Calculated properties

According to r2SCAN meta-GGA, a Zn atom (bonded to 4 O; 2.68 Å from the defect) at an O vacancy (charge +2; the missing O was bonded to 1 In, 1 Ga and 2 Zn; nearest metals Zn at 2.3 Å, In at 2.7 Å, Zn at 2.7 Å, Ga at 2.9 Å and Ga at 3.3 Å) in amorphous In-Ga-Zn oxide (In:Ga:Zn = 3:1:2) (remark: such values missed their lab check; a learned potential made the glass; the sign means little, as η is near 1) has a nuclear quadrupole coupling constant C_Q of ⁶⁷Zn of -24.0 MHz and an asymmetry ηQ of the quadrupole coupling tensor of 0.95.